Calculated properties

ZrNbIn (I4mm, no. 107) by PET-OMat-S (machine-learned potential) (remark: doubtful: the cell is unstable against strain in DFT) → elastic stiffness c44 60.39 GPa, Poisson's ratio νH in the Hill approximation 0.375
InAl4NAs4 (R3m, no. 160) by PET-MAD-S 1.6 (machine-learned potential) → cell volume per atom 21 Å³/atom